DFT results

Within DFT (r2SCAN), a Zn atom (bonded to 4 O; 3.41 Å from the defect) at an O vacancy (charge +2; the missing O was bonded to 1 In, 1 Ga and 1 Zn; nearest metals In at 1.8 Å, Zn at 2.1 Å, Ga at 2.5 Å, Zn at 2.8 Å and Zn at 3.1 Å) in amorphous InGaZnO4 of low density (5.24 g/cm³) (remark: not checked against measurements; a learned potential made the glass; includes a lasting rearrangement of the glass; without the cell's charged background, about 0.2 eV higher per unit of positive charge; with the core hole its sign may differ) is found to have a Zn 1s XPS binding energy shift (initial-state approximation) referenced to the mean of all Zn sites in the defect-free film of 0.26 eV and a defect-induced initial-state shift in the Zn 1s binding energy of the same atom of 0.37 eV.